Computed values

crystal; space group; system; method; remark; result
Ba2MgCu2; R-3m; -; r2SCAN+rVV10; -; "magnitude of C_Q(Mg) 13.3 MHz; highest Mg NQR frequency 3.98 MHz; electric field gradient V_zz at Cu 6.15 ×10²¹ V/m²; magnitude of C_Q(Cu) 32.7 MHz; highest Cu NQR frequency 16.4 MHz"
intermetallic PtIn; P63/mmc; -; r²SCAN; -; "electric field gradient V_zz at Pt -39.1 ×10²¹ V/m²; electric field gradient asymmetry η at the platinum nucleus 0.00"
SrCaBiF2 (strontium calcium bismuth fluoride); I4mm; -; r²SCAN; -; daylight transmittance of a 10 nm film 82 %
Zn2VN3 (zinc vanadium nitride); Cmc21; antisite nitrogen on the zinc sublattice (N_Zn); r2SCAN with HSE06 band edges; -; "zero-phonon line for electron capture in charge state +3 1.50 eV; Franck–Condon relaxation energy on electron trapping by the +3 charge state 0.29 eV; average phonon energy for electron capture in charge state +3 76 meV; vertical emission energy for radiative electron capture by the +3 state 1.21 eV; spectral width of the emission at T = 300 K (e⁻ capture, initial q = +3) 0.37 eV"
K3Tm3US8 (potassium thulium uranium sulfide); R-3m; -; r2SCAN+rVV10; -; size of the spin moment μ_S per uranium atom with spin-orbit interaction, neglecting 4f moments 1.77 μB
hexagonal GaN; -; nitrogen-site fluorine (F_N), in the growth that favours it most; r2SCAN with HSE06 band edges; further charges may be stable; midgap formation energy 1.07 eV
a-Ge0.7Si0.3O2 on a single-layer WSe2 substrate; -; -; r2SCAN with hybrid band edges; "a learned potential made the glass; this method failed its lab check"; electron barrier height 0.354 eV
intermetallic Ba3PtIn3; C2/m; -; r²SCAN; -; "electric field gradient V_zz at Pt -22.1 ×10²¹ V/m²; electric field gradient asymmetry η at the platinum nucleus 0.25"
Rb2LiYbCl6; Fm-3m; -; r2SCAN+rVV10 shifted to the HSE06 gap; -; optical absorption edge at 10 μm⁻¹ (direct transitions only) 9.02 eV
Ba2Fe2O5 (barium iron oxide); C2/c; -; r2SCAN+SOC; -; "orbital contribution to the Fe magnetic moment with spins oriented along [0.54 0 1] 0.016 μB; orbital contribution to the Fe magnetic moment with spins oriented along [1 0 −0.57] 0.016 μB"
K2Ag4S3; C2/m; electrons; r2SCAN+SOC; The undoped crystal's own electrons and holes change the coefficient by 10 μV/K or more up to 10¹⁸ per cm³ at 600 K and up to 10¹⁹ at 900 K, and the second set's often at heavier doping and lower temperature too. Those values hang on the gap, and on giving electrons and holes the same relaxation time. r2SCAN usually makes a gap too narrow. HSE06 gives these bands a gap of 0.88 eV; Seebeck coefficient at 300 K and a carrier concentration of 1e+21 cm⁻³ -5 μV K⁻¹
rhombohedral perovskite LaAlO3; -; aluminum-site magnesium adjacent to aluminum-site silicon (Mg_Al–Si_Al); HSE06; a level of Mg_Al–Si_Al may be missing; "transition level ε(+2/+1) measured from the VBM 0.11 eV; transition level ε(+2/+1) measured down from the CBM 5.35 eV; transition level ε(+1/0) measured from the VBM 0.20 eV; transition level ε(+1/0) measured down from the CBM 5.26 eV"